Computed values

When Mo₂S₂SeTe (space group P3m1) (-1% biaxial strain in the (0001) plane) is calculated with r2SCAN+D3(BJ), the hole mass (harmonic mean over directions) is 1.094 m_e, the energy relative to the unstrained cell is 3.222 meV/atom and the mean in-plane stress, positive in tension is -2.450 GPa.
We ran LDA on C₆FI₂N₃O₆ (space group C2) and found that its hole mass (harmonic mean over directions) is 3.281 m_e.